DFT results

We ran rev-vdW-DF2 on Cl* on Mo(110) with 8.9 pre-adsorbed Cl* per nm² (supercell area of 1.12 nm²) and found that its shortest bond from adsorbate Cl to surface Mo is 2.50 Å.